First-principles data

CsSnIF2 [Pm] was studied in r2SCAN with spin–orbit coupling, where its valence-band spin splitting equals 100 meV, its VB spin-splitting coefficient α equals 0.56 eV Å, its magnitude of the conduction-band spin splitting equals 24 meV and its conduction-band spin-splitting coefficient α equals 0.62 eV Å.

Pb₂BrF₃ [C2/m] was studied in r2SCAN with spin–orbit coupling, where its valence-band spin splitting equals 0.00 meV, its VB spin-splitting coefficient α equals 0.00 eV Å, its magnitude of the conduction-band spin splitting equals 0.00 meV and its conduction-band spin-splitting coefficient α equals 0.00 eV Å.

Within r2SCAN with spin–orbit coupling, anorpiment (arsenic trisulfide) is found to have a valence-band spin splitting of 0.00 meV, a VB spin-splitting coefficient α of 0.00 eV Å, a magnitude of the conduction-band spin splitting of 0.00 meV and a conduction-band spin-splitting coefficient α of 0.00 eV Å.

La₃O₇As [C2/m] was studied in r2SCAN with spin–orbit coupling, where its valence-band spin splitting equals 0.00 meV, its VB spin-splitting coefficient α equals 0.00 eV Å, its magnitude of the conduction-band spin splitting equals 0.00 meV and its conduction-band spin-splitting coefficient α equals 0.00 eV Å.

Within r2SCAN with spin–orbit coupling, bismuth niobate [C2/c] is found to have a valence-band spin splitting of 0.00 meV, a VB spin-splitting coefficient α of 0.00 eV Å, a magnitude of the conduction-band spin splitting of 0.00 meV and a conduction-band spin-splitting coefficient α of 0.00 eV Å.

BaSn₄P₆O₂₄ [R3̄] was studied in r2SCAN with spin–orbit coupling, where its valence-band spin splitting equals 0.00 meV, its VB spin-splitting coefficient α equals 0.00 eV Å, its magnitude of the conduction-band spin splitting equals 0.00 meV and its conduction-band spin-splitting coefficient α equals 0.00 eV Å.

C₅H₄O₂N₂ [P2₁] was studied in r2SCAN with spin–orbit coupling, where its valence-band spin splitting equals 0.00 meV and its magnitude of the conduction-band spin splitting equals 0.00 meV.

SrRa₃Te₄ [Cmmm] was studied in r2SCAN with spin–orbit coupling, where its valence-band spin splitting equals 0.00 meV, its VB spin-splitting coefficient α equals 0.00 eV Å, its magnitude of the conduction-band spin splitting equals 0.00 meV and its conduction-band spin-splitting coefficient α equals 0.00 eV Å.

Within r2SCAN with spin–orbit coupling, YPb₂SbO₆ [C2/m] is found to have a valence-band spin splitting of 0.00 meV, a VB spin-splitting coefficient α of 0.00 eV Å, a magnitude of the conduction-band spin splitting of 0.00 meV and a conduction-band spin-splitting coefficient α of 0.00 eV Å.

VCuS₃ [Pnma] was studied in r2SCAN with spin–orbit coupling, where its valence-band spin splitting equals 0.00 meV, its VB spin-splitting coefficient α equals 0.00 eV Å, its magnitude of the conduction-band spin splitting equals 0.00 meV and its conduction-band spin-splitting coefficient α equals 0.00 eV Å.

C12H10Hg [P21/c] was studied in r2SCAN with spin–orbit coupling, where its valence-band spin splitting equals 0.00 meV, its VB spin-splitting coefficient α equals 0.00 eV Å, its magnitude of the conduction-band spin splitting equals 0.00 meV and its conduction-band spin-splitting coefficient α equals 0.00 eV Å.

Within r2SCAN with spin–orbit coupling, Sn₄BiLa₃O₁₄ [R3̄m] is found to have a valence-band spin splitting of 0.00 meV, a VB spin-splitting coefficient α of 0.00 eV Å, a magnitude of the conduction-band spin splitting of 0.00 meV and a conduction-band spin-splitting coefficient α of 0.00 eV Å.

Within r2SCAN with spin–orbit coupling, GaLiAs₂O₇ [C2] is found to have a valence-band spin splitting of 0.00 meV and a magnitude of the conduction-band spin splitting of 0.00 meV.

Within r2SCAN with spin–orbit coupling, ZrAsO₄ [Cm] is found to have a valence-band spin splitting of 2 meV and a magnitude of the conduction-band spin splitting of 6 meV.

Ta₃SbP₆O₂₄ [R3] was studied in r2SCAN with spin–orbit coupling, where its valence-band spin splitting equals 0.00 meV, its magnitude of the conduction-band spin splitting equals 0.00 meV and its conduction-band spin-splitting coefficient α equals 0.05 eV Å.

Within r2SCAN with spin–orbit coupling, RbLuZnSe3 [Cmcm] is found to have a valence-band spin splitting of 0.00 meV, a VB spin-splitting coefficient α of 0.00 eV Å, a magnitude of the conduction-band spin splitting of 0.00 meV and a conduction-band spin-splitting coefficient α of 0.00 eV Å.

Within r2SCAN with spin–orbit coupling, Hf₃Y₄O₁₂ [P1̄] is found to have a valence-band spin splitting of 0.00 meV, a VB spin-splitting coefficient α of 0.00 eV Å, a magnitude of the conduction-band spin splitting of 0.00 meV and a conduction-band spin-splitting coefficient α of 0.00 eV Å.

SnK₂F₈ [C2/m] was studied in r2SCAN with spin–orbit coupling, where its valence-band spin splitting equals 0.00 meV, its VB spin-splitting coefficient α equals 0.00 eV Å, its magnitude of the conduction-band spin splitting equals 0.00 meV and its conduction-band spin-splitting coefficient α equals 0.00 eV Å.

Within r2SCAN with spin–orbit coupling, Li2ZrF6 [P21/c] is found to have a valence-band spin splitting of 0.00 meV, a VB spin-splitting coefficient α of 0.00 eV Å, a magnitude of the conduction-band spin splitting of 0.00 meV and a conduction-band spin-splitting coefficient α of 0.00 eV Å.

PdTl₃Na₃O₈ [R3̄m] was studied in r2SCAN with spin–orbit coupling, where its valence-band spin splitting equals 0.00 meV, its VB spin-splitting coefficient α equals 0.00 eV Å, its magnitude of the conduction-band spin splitting equals 0.00 meV and its conduction-band spin-splitting coefficient α equals 0.00 eV Å.

ZnSrRbCl₅ [C2/c] was studied in r2SCAN with spin–orbit coupling, where its valence-band spin splitting equals 0.00 meV, its VB spin-splitting coefficient α equals 0.00 eV Å, its magnitude of the conduction-band spin splitting equals 0.00 meV and its conduction-band spin-splitting coefficient α equals 0.00 eV Å.

SbS₂₄I₃ [R3m] was studied in r2SCAN with spin–orbit coupling, where its valence-band spin splitting equals 0.00 meV and its magnitude of the conduction-band spin splitting equals 0.00 meV.

KLiCdH4 [P63] was studied in r2SCAN with spin–orbit coupling, where its valence-band spin splitting equals 41 meV and its magnitude of the conduction-band spin splitting equals 5 meV.

Within r2SCAN with spin–orbit coupling, NpAlBaO₆ [P312] is found to have a valence-band spin splitting of 210 meV, a magnitude of the conduction-band spin splitting of 35 meV and a conduction-band spin-splitting coefficient α of 0.14 eV Å.